DFT results

When Ba2CaPoO6 (R-3) is calculated with r2SCANh, the volume is 15.7 Å3/atom.
When ZrOsSi (Pnma) is calculated with DFT (PBE), the volume is 16.3 Å3/atom.
We ran r2SCAN meta-GGA on ZnNi2F6 (P42/mnm) and found that its volume is 11.2 Å3/atom.
When Pb2SnTaSe2 (P-6m2) is calculated with r2SCAN meta-GGA, the volume is 26.3 Å3/atom.